According to DFT-r2SCAN, RbIO4 (I41/a) has an average self-force constant of Rb of 38 N/m, an average self-force constant of I of 995 N/m and an average self-force constant of O of 234 N/m.
According to r²SCAN+rVV10, BaMnS3Sr (Pnma) has an average self-force constant of Ba of 78 N/m, an average self-force constant of Sr of 73 N/m, an average self-force constant of Mn of 125 N/m and an average self-force constant of S of 95 N/m.